Calculated properties

compound  space group  system  theory  remark  defect formation energy [eV]
hexagonal MoSSe  P-6m2, #187  neutral antisite selenium on the sulfur sublattice (Se(S)), 24-atom cell, chemical potentials of the pure elements  vdW-DF-cx  doubtful: it includes the strain energy of another functional's geometry  0.51